Calculations on the gas-phase dissociation OiPr⁺ (rearranged) → iPr⁺ + O (parent molecule: isopropoxyl radical) with ωB97M-V//ωB97X-D3(BJ) (remark: not checked against measurements) yield a dissociation energy at 0 K of 5.65 eV.
With ωB97M-V//ωB97X-D3(BJ), we obtain for the gas-phase dissociation WO2F2⁺ → WO2F + F⁺ (remark: not checked against measurements) a dissociation energy at 0 K of 11.55 eV.
Calculations on the formation of H⁺ and GeI3 by cleavage of the rearranged molecular ion GeHI3⁺ in the gas phase with ωB97M-V//ωB97X-D3(BJ) (remark: not checked against measurements) yield a dissociation energy at 0 K of 7.22 eV.
With ωB97M-V//ωB97X-D3(BJ), we obtain for the fragmentation of gaseous IF⁺ to I⁺ and neutral F (remark: not checked against measurements) a dissociation energy at 0 K of 2.59 eV.
With ωB97M-V//ωB97X-D3(BJ), we obtain for the gas-phase dissociation (SiMeCl2)2⁻ → CH3SiCl2SiCl2 + CH3⁻ (parent molecule: 1,1,2,2-tetrachloro-1,2-dimethyldisilane) (remark: not checked against measurements) a dissociation energy at 0 K of 4.36 eV.
With ωB97M-V//ωB97X-D3(BJ), we obtain for the fragmentation of gaseous MnI(CO)4⁺ to Mn(CO)4⁺ and a neutral I atom (remark: not checked against measurements; far from the other functionals; a ground state's spin is unsure) a dissociation energy at 0 K of 1.94 eV.
Calculations on the gas-phase dissociation RhMe(CO)2⁻ → Rh(CO)2⁻ + CH3 with ωB97M-V//ωB97X-D3(BJ) (remark: not checked against measurements) yield a dissociation energy at 0 K of 1.68 eV.
Calculations on the gas-phase dissociation Mo(MeCp)2⁺ → Mo(MeCp)⁺ + MeCp with ωB97M-V//ωB97X-D3(BJ) (remark: not checked against measurements) yield a dissociation energy at 0 K of 5.33 eV.